Formula, System, Functional, Remark, Result
"β-Si3N4(0001) with 6.0 NH2 and 6.0 NH per nm², after 4.0 exchanges per nm² of NH2 for F", "one impact of a neutral 25 eV Ar atom, incident along the normal, on a line that passes 1.43 Å from F 0.2 Å below the top and 1.64 Å from H 0.8 Å below the top, slab at 0 K", r2SCAN molecular dynamics, "one trajectory, not a mean", final Ek(remaining atoms) at t = 299 fs 5.06 eV; net potential energy gained by the end of the 299 fs simulation 6.01 eV; energy lost to the surrounding solid (modeled as damping) by the end of the simulation at 299 fs 11.64 eV
"α-cristobalite SiO2 (101) with 4.9 Q3 silanols/nm², after 2.5 HCl/nm² was added", "one impact of a neutral 50 eV Ar atom, incident along the normal, aimed at a point 0.1 Å from the highest Si atom, on a line that passes 1.16 Å from H 0.5 Å above the top and 0.81 Å from O 0.1 Å below the top, slab at 0 K", r2SCAN molecular dynamics, "the slab is thin for this impact; one trajectory, not a mean", final Ek(remaining atoms) at t = 327 fs 7.08 eV; net potential energy gained by the end of the 327 fs simulation 16.57 eV; energy lost to the surrounding solid (modeled as damping) by the end of the simulation at 327 fs 24.52 eV